Simulation summary

According to rVV10, Sn substituting for Ge in GeBiSb3Te7 [P3m1] (1 in 4) has an a-axis lattice constant of 4.411 angstrom, a c of 24.04 angstrom, an average distance from the impurity site to the 6 nearest atoms of 3.161 angstrom and a ΔV/V (per-atom volumes) of 0.692 %.
At the r2SCAN+rVV10 level, a sheet of TaWS4 [Cm] (2 layers) shows a cleavage energy Ecl of 0.40 J m-2.
At the RPBE level, the 4H-Cu(0001) surface [P6_3/mmc, No. 194] (4.1 Å film) (remark: doubtful: it includes the strain energy of another functional's geometry) shows a surface energy γ of 1.06 J m-2. In the lab, Cu (Fm-3m) shows a mean surface energy of 1.73 J/m².
According to PBE+D3, a neutral Si vacancy (site 2 of 2) in GeSi5N8 [I-4] (28-atom cell) has a theoretical largest energy gap near the Fermi level of 2.243 eV and a theoretical occupied-unoccupied gap of 0.000 eV.